First-principles data

Crystal, Symmetry, Theory, Depth of the Cl K edge's first peak under the conduction band by the Bethe-Salpeter equation [eV]
NH4ClO3, "R3m, #160", BSE on r2SCAN, 5.2